First-principles data

- an O vacancy near the interface of amorphous HfO2 on amorphous In2O3, 0.6 Å into the amorphous In2O3 from interface 1: TASK (remark: one site in one model; shallow levels aren't counted; a lower structure may be missing) preferred charge state for a Fermi level at the valence band top of amorphous In2O3 2 e, thermodynamically stable charge state for E_F at the a-In2O3 CBM 0.00 e